Crystal, Space group, Theory, Remark, Energy of mixing from Cs2NO8I and K2NO8I in the I-4m2 structure [meV/atom]
CsKNO₈I, "I4̄m2, No. 119", DFT-PBEsol, doubtful: it includes the strain energy of another functional's geometry, -2.008